DFT results

Formula; System; Method; Remark; ¹⁷O quadrupolar coupling constant C_Q [MHz]
a-InGaZnO4 at a low density of 5.53 g/cm³; "O atom (bonded to 3 Ga; 2.35 Å from the defect) at interstitial H (charge -1; as H on metal; nearest metals Ga at 1.5 Å, Ga at 2.5 Å, Zn at 2.8 Å, Ga at 3.3 Å and Ga at 3.4 Å)"; HSE06 on r²SCAN geometries; "such values missed their lab check; a learned potential made the glass; usually not the lowest form at this charge; includes a lasting rearrangement of the glass"; 6.49